Simulation summary

formula & space group & case & method & remark & change in relaxed cleavage energy per germanium atom (energy of segregation from the crystal to the cleaved surface, negative means embrittlement) [eV] & relative change in relaxed W$_{sep}$ vs. the pure crystal [%] \\
\hline
Fe & Im$\bar{3}$m, cubic & cleavage along a (110) plane doped with Ge at Fe sites, 4.55 Ge per nm² or 1 per 4 primitive cells of the plane, neutral cell, cut between atomic planes 1.97 Å apart & r²SCAN on rescaled PBEsol geometries & the same calculation in PBEsol missed its lab check & -0.98 & -13.3 \\